Computed values

At the DFT-HSE06 level, AgFeSe2 [Pna21] shows a calculated energy band gap of 1.56 eV. Measurements on AgFeSe2 (chalcopyrite, I-42d) find a band gap of 0.23 eV.
At the HSE06+D3 level, Mg4As2Te [P63/mmc] shows a calculated energy band gap of 1.43 eV.
According to DFT-r2SCAN, Ti4Ag2SiC2 [P63/mmc] has a calculated energy band gap of 0.00 eV.
According to DFT-HSE06, Nd3SmPa4O16 [P-4m2] (remark: 4f levels left out) has a calculated energy band gap of 4.39 eV.
At the DFT-HSE06 level, Sr4CaO5 [C2/m] shows a calculated energy band gap of 4.86 eV.
According to an optimally tuned hybrid with spin-orbit coupling, Li12Cu10Te11 [P1] has a calculated energy band gap of 2.27 eV.
According to r2SCAN+rVV10, KVN2 [I-42d] has a calculated energy band gap of 1.10 eV.
According to DFT-HSE06, CdIn3SbTe4 [Pa-3] has a calculated energy band gap of 1.19 eV.
At the DFT-HSE06 level, Rb2PbTe2 [Ibam] shows a calculated energy band gap of 1.91 eV.
According to DFT-HSE06, Cs2Pd3Se4 [Fmmm] has a calculated energy band gap of 1.83 eV.
At the r2SCAN+rVV10 level, Cs2PdSe2 [P21/m] shows a calculated energy band gap of 1.10 eV.
At the DFT-HSE06 level, GaAs [Pnnm] shows a calculated energy band gap of 1.35 eV. Experiment gives GaAs (phase not stated) a band gap of 1.4 eV (n+ layer, rounded value).